Simulation summary

1. Mo(110) (clean surface), MoO2Cl2 adsorbed on a full inhibitor layer of 2,2,6,6-tetramethyl-3,5-heptanedione (enol) (bound by Hthd → C11H19O2* + ½ H2; 1.3 per nm²), less one molecule per cell,, surface cell area 1.54 nm²: r2SCAN+rVV10 shortest distance from the molecule's O to the surface's Mo 2.02 angstrom, shortest Mo–Mo distance between the molecule and the surface 2.54 angstrom, vertical distance of the precursor's Mo above the undisturbed layer's highest heavy atom -2.4 angstrom, net Bader charge on the adsorbed molecule -2.29 e